DFT results

Compound	Symmetry	System	Theory	Mean transverse strain [%]
ordered Mg0.5Zn0.5Se	No. 156	uniaxial [11-20] strain of +1.5%	GGA-PBE	-0.479